First-principles data

Crystal  experiment  Functional  Remark  Result
LaScO₃/CaSnO₃ heterojunction, (001) orientation, at the in-plane lattice constant of NdScO₃  -  a dielectric-dependent hybrid with spin–orbit coupling  -  VBO (first layer − the second layer) 0.781 eV; calculated band gap of the first layer 6.18 eV; calculated band gap of the second layer 4.69 eV
β-Al₀.₂₅In₀.₂₅Ga₁.₅O₃/β-Al₁.₅In₀.₂₅Ga₀.₂₅O₃ heterojunction, (010) orientation, at the in-plane lattice constant of β-Al₁.₅In₀.₂₅Ga₀.₂₅O₃  -  a dielectric-dependent hybrid with spin–orbit coupling  this method failed a lab check: barrier for holes  VBO (first layer − the second layer) 0.262 eV
PbSnO3/AgTaO3 on KNb0.5Sb0.5O3(001)  -  a dielectric-dependent hybrid with spin–orbit coupling  -  VBO (first layer − the second layer) -0.0933 eV; calculated band gap of the first layer 3.18 eV; calculated band gap of the second layer 3.24 eV
LaScO₃/SrTiO₃ heterojunction, (001) orientation, at the in-plane lattice constant of NdScO₃  -  a dielectric-dependent hybrid with spin–orbit coupling  -  VBO (first layer − the second layer) -0.336 eV; calculated band gap of the first layer 6.18 eV; calculated band gap of the second layer 3.33 eV
NaSbO₃/PbSnₓTi₁₋ₓO₃ (x = 0.25) heterojunction, (001) orientation, at the in-plane lattice constant of SrTiO₃  -  a dielectric-dependent hybrid with spin–orbit coupling  -  VBO (first layer − the second layer) -1.88 eV; calculated band gap of the first layer 3.31 eV; calculated band gap of the second layer 2.54 eV
NaSbO₃/AgTaO₃ heterojunction, (001) orientation, at the in-plane lattice constant of LaGaO₃  -  a dielectric-dependent hybrid with spin–orbit coupling  -  VBO (first layer − the second layer) -1.36 eV; calculated band gap of the first layer 3.39 eV; calculated band gap of the second layer 3.27 eV
β-In0.25Ga1.75O3/β-Al1.25Ga0.75O3 on β-Al0.5Ga1.5O3(010)  -  a dielectric-dependent hybrid with spin–orbit coupling  this method failed a lab check: barrier for holes  VBO (first layer − the second layer) 0.0432 eV
AlAs0.625P0.375/ZnSe0.9375Te0.0625 on Ge(110)  -  HSE06 with spin–orbit coupling  -  VBO (first layer − the second layer) 0.240 eV; calculated band gap of the first layer 1.99 eV; calculated band gap of the second layer 2.19 eV
AlₓGa₁₋ₓN (x = 0.625)/AlN heterojunction, (101̄0) orientation, at the in-plane lattice constant of Al₀.₃₁₂₅Ga₀.₆₈₇₅N  -  HSE06 with spin–orbit coupling  this method failed a lab check: barrier for holes  VBO (first layer − the second layer) 0.291 eV
In₀.₁₂₅Al₀.₃₇₅Ga₀.₅N/AlN heterojunction, (0001) orientation, at the in-plane lattice constant of AlN  -  HSE06 with spin–orbit coupling  this method failed a lab check: barrier for holes  VBO (first layer − the second layer) 0.909 eV
SrSnO3/BiSc0.25In0.75O3 on BiSc0.25In0.75O3(001)  -  a dielectric-dependent hybrid with spin–orbit coupling  -  VBO (first layer − the second layer) -1.29 eV; calculated band gap of the first layer 4.14 eV; calculated band gap of the second layer 3.59 eV
GaAs/ZnSe heterojunction, (110) orientation, at the in-plane lattice constant of Ge  the interface of GaAs with ZnSe: valence band offset 1 eV (GaAs's edge is the higher, approximate, Zn-rich growth conditions)  HSE06 with spin–orbit coupling  -  VBO (first layer − the second layer) 0.956 eV; calculated band gap of the first layer 1.31 eV; calculated band gap of the second layer 2.32 eV